Computed values

PBEsol on HSE06 geometries run on α-aluminum oxide [#167], Mg_Al-Cu_i pair, charge -1, spin 1/2, about C3 symmetry, nucleus: O with 4 Al at 1.81 to 2.00 Å, 4.38 Å from the atom with the most spin, mean of 3 alike (remark: this charge is never the stable one) finished: ¹⁷O Fermi contact term = -18.9 MHz, ¹⁷O dipolar hyperfine coupling T (A∥ = a_iso + 2T) = -0.61 MHz, Voronoi spin population of the atom = 0.006 electrons
HSE06 on r2SCAN geometries run on amorphous indium gallium zinc oxide with an atomic ratio of In:Ga:Zn = 1:3:6, Zn atom (neighbours O at 1.96, 2.01, 2.16 and 2.20 Å; H at 1.73 Å; nearest metal Ga at 3.09 Å; 1.73 Å from the defect) at an O vacancy with one H 2.3 Å away (charge 0; as H on metal; the missing O was bonded to 1 Ga and 2 Zn; the metals nearest to the vacant site are Ga at 1.7 Å, Zn at 1.8 Å, Zn at 2.2 Å, Zn at 2.6 Å and Ga at 3.2 Å) (remark: not checked against measurements; a learned potential made the glass; the isotropic part lacks core polarization; this form is never the stable one in HSE06) finished: isotropic HFCC of ⁶⁷Zn = 37.9 MHz, ⁶⁷Zn hyperfine principal value (smallest in magnitude) = 33.2 MHz, intermediate-magnitude principal value of the ⁶⁷Zn hyperfine tensor = 34.4 MHz, zinc-67 principal hyperfine parameter A of largest magnitude = 46.0 MHz
r2SCAN run on polar o-ZrO2 with 12.5% of the cations replaced by La and 3.12% of the O sites left vacant as compensation, clamped to the polar phase's (001) plane at 0% biaxial strain, in its own lowest orientation, one quasi-random Zr28La4O62 cell (remark: not checked against measurements; the polar phase is strongly distorted; the best-oriented polar phase is strongly distorted) finished: energy relative to the polar orthorhombic Pca2_1 film = 0.0 meV per formula unit
TASK on r2SCAN geometries run on S-doped 3C-SiC (F-43m) with 3.12% of the Si sites substituted (1.5×10²¹ cm⁻³), periodic array of neutral dopants, at the undoped r2SCAN lattice, site symmetry 3m, no spin-orbit coupling (remark: not checked against measurements) finished: calculated average in-gap impurity band energy relative to the VBM = 1.34 eV, calculated E_bottom(in-gap impurity band) − EV = 0.96 eV, calculated highest energy of the in-gap dopant band relative to the VB edge = 1.48 eV, occupancy of the in-gap impurity band = 100 %, projection of the in-gap impurity band onto the S atom = 25 %, weight of the in-gap impurity band on the neighbors of S = 37 %
r2SCAN run on amorphous In-Ga oxide (In:Ga = 1:1), O atom (bonded to 3 In and 1 Ga; 3.07 Å from the defect) at an O vacancy (charge +2; the missing O was bonded to 1 In and 2 Ga; nearest metals Ga at 1.9 Å, Ga at 2.1 Å, In at 2.4 Å, In at 3.4 Å and In at 3.6 Å) (remark: not checked against measurements; a learned potential made the glass; without the cell's charged background, about 0.2 eV higher per unit of positive charge; with the core hole its sign may differ) finished: initial-state ΔBE(O 1s) vs. the O mean in the defect-free film = 0.44 eV, change in the atom's initial-state O 1s binding energy on introducing the defect = 0.25 eV
ωB97M-V//r2SCAN+rVV10 run on amorphous HfO2 (6.7 F nm⁻²), ligand transfer F* + BBr3 → Br* + BFBr2, which hands Br to a top Hf atom (originally bonded to 5 F and 1 O), 1.19 nm² cell (remark: not checked against measurements; one patch of a glass that a learned potential made; the surface is metastable, as it has a lower form) finished: ΔE of the deepest bound state found vs. the separated reactants = -1.92 eV, reaction energy from the most stable bound state found to the separated products = 1.44 eV
HSE06 ΔSCF on r2SCAN+rVV10 geometries run on H-terminated Ge(100)-(2×1) (one H per dimer atom), C atom (in CH3; bonded to 3 H, and to Ge of the surface) of reacted GaMe3 (split into C2H6Ga (on Ge) and CH3 (on Ge)), coverage 0.78 per nm² (remark: not checked against measurements; other products may be lower) finished: chemical shift ΔEb of the C 1s core level relative to C with 3 H and one Ga as bonded neighbours in an isolated Ga(CH3)3 molecule = -0.56 eV
r2SCAN+rVV10 run on hydroxylated α-cristobalite SiO2(101) (single silanols, 4.9 OH/nm²), reaction O-SiH2Me* + H2O → O-SiHMe(OH)* + H2 (co-reactant's ligand exchange; following O-H* + SiH3Me → O-SiH2Me* + H2; the grafted Si is bonded to one O of the surface), 1.63 nm² cell finished: length of the newly formed Si–O bond in the product = 1.65 Å, length of the newly formed H–O bond in the product = 0.98 Å
rev-vdW-DF2//r2SCAN+rVV10 run on clean GaAs(110) surface under +3.0% in-plane strain, neutral Al atom on Ga's site, 1.44 nm² cell (remark: r2SCAN+rVV10 missed its lab check) finished: surface segregation energy from the 6th atomic layer, negative if favorable = 0.23 eV, E_seg(6→2), negative = favourable = -0.01 eV, E_seg(6→3), negative = favourable = 0.01 eV, E_seg(6→4), negative = favourable = 0.00 eV
RPBE run on interstitial B at the metastable form of the coincidence interface of C54 TiSi2(001) with N-terminated wurtzite AlN(000-1), one solute atom per 0.79 nm², matched at 4:9 surface cells, rotated by 0.1°, AlN strained by 2.5% and 1.9%, with a the shortest axis and c the longest (remark: the same calculation in r2SCAN missed its lab check; an idealized interface, with no sites tried inside the AlN; the clean interface may be only metastable; the conductor would break within itself first; the fracture surfaces are metastable; includes a transfer of charge that parted faces wouldn't have) finished: change in Griffith work of interfacial separation per solute atom (Rice-Wang, negative if embrittling), solute on the AlN fracture surface = -2.77 eV
PBEsol ΔSCF on r2SCAN+rVV10 geometries run on clean AlN(10-10), surface Al atom (bonded to H and 3 N; 0.1 Å below the adsorbate-free surface's top heavy atom) beside intact adsorbed SiH2I2, coverage 1.08 per nm² (remark: its lab check passed, but had no case like this; its calibration, in a metal, may not carry over; at best metastable, as a reacted form is lower) finished: binding energy Eb of the aluminum 2p3/2 level with respect to the vacuum level of the surface without adsorbates (calibrated to one measured line) = 78.41 eV
HSE06 on r2SCAN geometries run on hexagonal SiC (silicon carbide) [#186], Si-site V impurity at the basal 90° Shockley partial dislocation with C core, 4H polytype, Burgers vector 1/3⟨1-100⟩, line along ⟨11-20⟩, glide plane (0001), core structure: glide set, with the single-period reconstruction, one defect per 12.3 Å of line (remark: not checked against measurements) finished: most stable charge state at the dislocation core with the Fermi level at mid-gap = 0.00 e, most stable charge state in the bulk with the Fermi level at mid-gap = 0.00 e, (+1/0) transition level above the bulk valence band maximum for the defect at the dislocation core = 0.98 eV, (0/-1) transition level above the bulk valence band maximum for the defect at the dislocation core = 2.13 eV, (+1/0) transition level above the bulk valence band maximum for the defect in bulk material = 1.05 eV, (0/-1) transition level above the bulk valence band maximum for the defect in bulk material = 1.96 eV
r2SCAN run on cubic GaAs (gallium(III) arsenide) [#216], substitutional Cd on the Ga site at the Ga-core 30° Shockley partial, Burgers vector 1/6⟨112⟩, line along ⟨110⟩, glide plane (111), core structure: glide set, with its core atoms paired along the line, one defect per 16.0 Å of line (remark: this method missed its lab check in Si; includes the potential of a charged line, which depends on the cell) finished: binding energy to the dislocation (positive = attractive) for a mid-gap Fermi level, charge state +1 at the core and -1 in the bulk = 0.29 eV, dislocation binding energy of the defect with charge -1, positive if attractive = 0.22 eV
r2SCAN+rVV10 run on SiOCN (amorphous, 11 at% H, model formula Si40O40N18C10H14), reaction Si-C + HCl → Si-Cl + H-C of one molecule with one Si-C bond, at one 1.88 Å bond picked as typical, with the attacked Si bonded to 2 O and 2 C, and the leaving C to 2 H and 2 Si at angles of 106°, 107° and 120° to the bond, at the transition state (remark: the glass is a bond-switching model) finished: partial charge of the attacked silicon from Bader analysis = 2.95 e, Bader charge of the leaving carbon = -1.23 e, Bader charge on the Cl atom of the molecule = -0.62 e, q_Bader(transferred H) = 0.23 e
harmonic transition-state theory on r2SCAN+rVV10//rev-vdW-DF2 run on the reaction HCOOH* → HCO* + OH* on Ru(0001) precovered with 5.9 CH3 per nm², 1.02 nm² cell (remark: the same calculation in rev-vdW-DF2 missed its lab check on clean surfaces' barriers; any barrier to entering the layer is left out) finished: log10 of the unblocked reaction probability per gas-surface encounter at 300 °C (no blocking by the layer) = -0.3
ωB97M-V/SMD//B3LYP-D4 with no outer waters run on [Mg(C2H5O7P2)(H2O)4]− in water, octahedral, singlet, ligand bound by 2 phosphoryl O, protonated at alcohol O and phosphoryl O; ligand, in any protonation state: 1-hydroxyethane-1,1-diphosphonate finished: IAO-derived charge on the magnesium atom = 1.64 e, IAO group charge of 1-hydroxyethane-1,1-bisphosphonate = -2.66 e, IAO group charge averaged over the water ligands = 0.00 e, net atomic charge of the most positive H from IAO population analysis = 0.432 e